Calculated properties

Task: estimate the HSE06 result for the (100) facet of Nb3Ge2 [P4/mbm, #127] (6.8 Å slab).
Answer: WF 4.2 eV

Task: estimate the r2SCAN result for neutral iron on the aluminum site (Fe_Al) (next to 6 Co and 2 Fe) in FeCo5Al6 [Cmmm, #65] (supercell of 36 atoms).
Answer: DOS within ~0.4 eV of EF 0.324 states/eV per atom, spin polarization near the Fermi level 9.57 %, total spin moment per cell 4.945 Bohr magnetons and highest spin moment of any atom 3.063 Bohr magnetons

Q: What does PBEsol give for HfTi3Mo2C4N2 [C2] (remark: doubtful: the cell and its end members may not have kept one structure)?
A: The excess enthalpy over a mechanical mixture of Imm2 Hf2MoC2N and Imm2 Ti2MoC2N is 9.348 meV atom⁻¹.

Q: What does r2SCAN+rVV10 give for the (0001) facet of AlP3 [R-3m, #166] (9.1 Å slab)?
A: The IP is 5.8 eV.

Task: estimate the HISS result for a neutral magnesium vacancy (V_Mg) in Mg2Y2Cu [C2/c, #15] (supercell of 30 atoms).
Answer: DOS within ~0.4 eV of EF 0.630 states/eV per atom

Task: estimate the r2SCAN result for Pb substituting for Sn in VSnO2 [R-3m] (25% Pb).
Answer: lattice parameter a 3.085 Å, cell length c 20.07 Å and average distance from the impurity site to the 2 nearest atoms 2.406 Å

Task: estimate the HSE12s+SOC result for Ta5Ti3Si8 [Cm, #8].
Answer: DOS within ~0.4 eV of EF 0.401 states/eV per atom and excess enthalpy over a mechanical mixture of Pnma TiSi and Pnma TaSi -20.16 meV atom⁻¹

Measurements on Ag (phase not stated) find a work function of 4.1 eV (adjusted value, contact potential).
Task: estimate the SCAN+rVV10 result for the (11-20) surface of 4H-Ag [P63/mmc] (7.2 Å film) (remark: doubtful).
Answer: WF 4.3 eV

Q: What does SCAN+rVV10 give for neutral silver on the yttrium site (Ag_Y) in Ca3Y3AgS8 [R-3m, #166] (supercell of 30 atoms)?
A: The calculated largest energy gap near the Fermi level is 0.496 eV and the calculated electronic gap between occupied and empty levels is 0.090 eV.

Q: What does LDA give for a neutral Sc-on-Hf antisite in Sc3Hf2ZrN6 [C2/m] (36-atom cell, from the pure elements) (remark: doubtful: it includes the strain energy of another functional's geometry)?
A: The defect formation energy is -0.4 eV.

Task: estimate the SevenNet-0 (machine-learned potential) result for the (100) facet of SrHfPt [P4/nmm, #129] (11.7 Å slab).
Answer: surface energy 0.7 J/m^2

Task: estimate the PBEsol result for the (101) facet of Rh2Co3 [I4/mmm, #139] (10.3 Å slab).
Answer: surface energy 2.7 J/m^2